Calculated properties

Within DFT-HSE06, Na<sub>2</sub>YBiSe<sub>4</sub> (P2/m) (remark: without LO-TO splitting) is found to have an ω<sub>max</sub>(Γ) of 204 cm⁻¹. Within HISS, La2FeAlO6 (I4/m) (remark: not the ground state; without LO-TO splitting) is found to have an ω<sub>max</sub>(Γ) of 780 cm⁻¹. potassium hexafluorotantalate (Fm-3m) (in the RbTaF<sub>6</sub> lattice) was studied in DFT-HSE06 (remark: without LO-TO splitting), where its ω<sub>max</sub>(Γ) equals 691 cm⁻¹. ordered Ba<sub>0.5</sub>Sr<sub>0.5</sub>CaOS (P3m1) (in the BaSrCd<sub>2</sub>O<sub>2</sub>S<sub>2</sub> lattice) was studied in DFT-PBEsol (remark: without LO-TO splitting), where its ω<sub>max</sub>(Γ) equals 586 cm⁻¹. Within DFT-PBEsol, W<sub>3</sub>N (P6<sub>3</sub>22) (remark: without LO-TO splitting) is found to have an ω<sub>max</sub>(Γ) of 638 cm⁻¹. ordered Sr<sub>0.5</sub>Ca<sub>0.5</sub>S (R-3m) was studied in DFT-PBEsol (remark: without LO-TO splitting), where its ω<sub>max</sub>(Γ) equals 254 cm⁻¹. Within DFT-HSE06, Rh3Si (P4/mmm) (remark: doubtful; without LO-TO splitting) is found to have an ω<sub>max</sub>(Γ) of 377 cm⁻¹. ordered Ge<sub>0.75</sub>Si<sub>0.25</sub> (Pmma) (+1.5% biaxial strain parallel to (010)) was studied in PET-MAD-S 1.6 (machine-learned potential) (remark: without LO-TO splitting), where its ω<sub>max</sub>(Γ) equals 384 cm⁻¹. Within vdW-DF-cx, Au2CdSnSe4 (I-42m) (remark: without LO-TO splitting) is found to have an ω<sub>max</sub>(Γ) of 206 cm⁻¹. B1 Cu1 Rh2 Sc1 (P4/mmm) was studied in PET-OMat-S (machine-learned potential) (remark: without LO-TO splitting), where its ω<sub>max</sub>(Γ) equals 601 cm⁻¹. LaHgSbO (P4/nmm) (in the LaHgAsO lattice) was studied in DFT-r2SCAN (remark: without LO-TO splitting), where its ω<sub>max</sub>(Γ) equals 379 cm⁻¹. NiAu<sub>3</sub>In<sub>2</sub> (P-3m1) was studied in DFT-HSE06 (remark: without LO-TO splitting), where its ω<sub>max</sub>(Γ) equals 157 cm⁻¹. Pb3Hg3Se5Te (P3m1) was studied in DFT-r2SCAN (remark: without LO-TO splitting), where its ω<sub>max</sub>(Γ) equals 167 cm⁻¹. vanadium ditelluride (P-3m1) (+1.2% shear deformation between [1-100] and [0001]) was studied in rVV10 (remark: without LO-TO splitting), where its ω<sub>max</sub>(Γ) equals 248 cm⁻¹. PbZn<sub>3</sub>Te<sub>4</sub> (R3m) was studied in DFT-HSE06 (remark: without LO-TO splitting), where its ω<sub>max</sub>(Γ) equals 178 cm⁻¹. Ta<sub>2</sub>PdSb<sub>3</sub> (P-4m2) was studied in PET-OMAD-S (machine-learned potential) (remark: without LO-TO splitting), where its ω<sub>max</sub>(Γ) equals 211 cm⁻¹. Ba<sub>4</sub>N<sub>2</sub>HCl (R-3m) (in the Sr<sub>4</sub>N<sub>2</sub>HCl lattice) was studied in DFT-PBEsol (remark: without LO-TO splitting), where its ω<sub>max</sub>(Γ) equals 925 cm⁻¹. CuAl2AsSe2 (I-4m2) was studied in LDA+U (remark: without LO-TO splitting), where its ω<sub>max</sub>(Γ) equals 405 cm⁻¹. Within DFT-r2SCAN, TlBiS2 (R-3m) (at 2 GPa) (remark: without LO-TO splitting) is found to have an ω<sub>max</sub>(Γ) of 251 cm⁻¹. BaCuAlSi<sub>2</sub> (I-4m2) was studied in DFT-HSE06 (remark: without LO-TO splitting), where its ω<sub>max</sub>(Γ) equals 369 cm⁻¹. Within DFT-PBEsol, TiTa<sub>2</sub>Mo<sub>6</sub> (P-31m) (remark: without LO-TO splitting) is found to have an ω<sub>max</sub>(Γ) of 260 cm⁻¹. YNi3Au2 (P6/mmm) was studied in SevenNet-l3i5 (machine-learned potential) (remark: without LO-TO splitting), where its ω<sub>max</sub>(Γ) equals 243 cm⁻¹. LaGaSe<sub>2</sub> (P2<sub>1</sub>) was studied in DFT-r2SCAN (remark: without LO-TO splitting), where its ω<sub>max</sub>(Γ) equals 223 cm⁻¹. ordered Mg<sub>1.5</sub>Hg<sub>0.5</sub>MnS<sub>3</sub> (P3m1) was studied in PET-OMat-S (machine-learned potential) (remark: not the ground state; without LO-TO splitting), where its ω<sub>max</sub>(Γ) equals 366 cm⁻¹.